DFT results

Formula	System	Functional	Remark	Stable defect charge at E_F − E_V = 0, with E_V that of a-In3GaZn2O8 [e]	Thermodynamically stable charge state for E_F at the a-In3GaZn2O8 CBM [e]
zinc on the hafnium site near the interface of a-HfO2 on a-In3GaZn2O8	0.9 Å from interface 2 in a-HfO2, coordinated by 8 O	DFT-HSE06	one site in one model; shallow levels aren't counted; includes a wider rearrangement of the stack	2	-2